Calculated properties

At the r²SCAN level, Fe replacing Ta at the coherent twin interface with (112) twin plane in cubic Ta in Im-3m, #229 (after sliding sideways from the ideal structure) shows a local magnetic moment on Fe in the site adjacent to the fault plane of 2.29 μ_B and a μ(Fe) far from the fault of 1.74 μ_B.
At the a collision-limit estimate on ωB97M(2)//PBE0-D3(BJ) level, the gas-phase reaction Zn(acac)2 → Zn(acac) + acac (acac: acetylacetonato) (remark: not checked against measurements) shows a maximum possible log10 k∞ at 200 °C, k∞ in s⁻¹ of -25.1, a maximum possible log10 k∞ at 300 °C, k∞ in s⁻¹ of -17.0 and a maximum possible log10 k∞ at 400 °C, k∞ in s⁻¹ of -11.3.
At the rev-vdW-DF2 level, the elementary step SiICH2CHCH2* → SiCH2CHCH2* + I* on the Ni-terminated (100) surface of δ-Ni2Si (axes b < a < c) shows a d(Si–I) at the transition state for the bond being cleaved of 2.90 Å, a transition-state imaginary-mode wavenumber with immobile slab atoms, sign dropped of 25 cm^-1, a net Bader charge on the adsorbate in the activated complex of 0.08 e and a ZPE correction to the forward barrier of -0.01 eV.
According to RPBE-D3//r²SCAN+rVV10, H2O on α-SiO2(0001) (quartz) with 9.7 F/nm² (coverage 0.70 per nm², intact) (remark: not checked against measurements) has a ΔE_ads (negative means binding) of -0.21 eV.
At the ωB97X-D3(BJ) level, gaseous P(SiH3)⁺ (doublet, rearranged, cation of: (silyl)phosphorus) shows a P–Si distance of 2.181 Å.
According to PBE0-D3(BJ)//ωB97X-D3(BJ), the product complex (PC) for the ligand exchange Ga(CH3)3(g) + Zn(C2H5)2(g) → Ga(C2H5)(CH3)2(g) + Zn(C2H5)(CH3)(g) (singlet) (remark: not checked against measurements) has a ΔH(298 K) relative to separated reactants of -30.5 kJ mol⁻¹.
At the B2GP-PLYP-D3(BJ)//ωB97X-D3(BJ) level, gaseous SnMeEt (name: ethyl(methyl)tin) (remark: not checked against measurements) shows a first vertical ionization energy of 7.83 eV, a first adiabatic ionization energy of 7.49 eV, a vertical electron affinity EA_v of 0.65 eV, an adiabatic electron affinity E_ea of 0.75 eV and a vertical detachment energy of the anion of 0.78 eV.
At the PBEsol ΔSCF on HSE06 geometries level, a Si atom (bonded to 4 O at 1.60 to 1.63 Å; 3.0 Å from the defect's centre; 5.7 Å into the amorphous SiO2 from the interface) at a Si dangling bond (backed by three O) (charge 0; spin moment 1 μB; 3.3 Å into the amorphous SiO2 from the interface) in a stack of SiO2 on Si(001) (model 4) (remark: atoms' shifts narrowly missed their lab check; one small model of the interface; the frozen core made Si's shifts 12% too large in test molecules) shows a Si 2p binding-energy shift excluding final-state screening, vs. the same atom with no defect of 0.03 eV and a final-state (screening) contribution to the Si 2p binding energy shift relative to the same atom in the defect-free structure of -0.07 eV.
At the TASK on r²SCAN geometries level, In2O3 (cubic, Ia-3) with 6.25% Ti occupancy of the In sublattice (1.9×10²¹ cm⁻³) (periodic array of neutral dopants, site beside 6 O, at the undoped r2SCAN lattice, site symmetry 2, no spin-orbit coupling) (remark: not checked against measurements; another form is close in energy, and other methods may prefer it; dopant states pin the Fermi level, so the carrier count is an estimate) shows a host-core-aligned shift of the valence band maximum (VBM) with doping of -0.060 eV, an unfolded weight at the valence band edge E_v of 86 %, a Ti contribution to the valence band maximum of 0.1 %, a shift of the conduction band minimum on doping, referenced to the host atomic cores of 0.035 eV, a spectral weight retained by the conduction band edge of 96 % and a fraction of the conduction band edge state on titanium of 1.1 %.
At the r²SCAN-D4/SMD//B3LYP-D4 with no outer waters level, the aqueous conversion of [Cu(NH3)4(H2O)2]²⁺ (octahedral, doublet) to [Cu(NH3)4]²⁺ (square planar, doublet) (balanced by liquid water) (remark: not checked against measurements) shows a standard Gibbs energy difference (products − reactants) at 25 °C of 2.6 kJ mol⁻¹.
At the r²SCAN+rVV10 level, SiCl4 on clean Ag(111) (coverage 0.87 per nm², reacted: split into SiCl3 (on Ag) and Cl (on Ag), 1 Si-Cl bond opened) (remark: this method missed its lab check; other products may be lower) shows an adsorption energy with surface reaction, referenced to the gas-phase molecule (exothermic negative) of -0.85 eV.
At the HSE06 ΔSCF on r²SCAN+rVV10 geometries level, an F atom (bonded to Si of the surface; accepting an H bond from F) of reacted XeF2 (split into Xe (with no bond to the surface), HF (with H from the slab, with no bond to the surface) and F (on Si)) on hydrogen-terminated 4H-SiC(0001) with a single Si–H bond on every outermost Si atom (coverage 1.02 per nm²) (remark: its lab check passed, but had no case like this; other products may be lower) shows a F 1s core-level binding energy (CLBE, from the surface's pre-adsorption vacuum level, aligned to one measured peak) of 691.23 eV.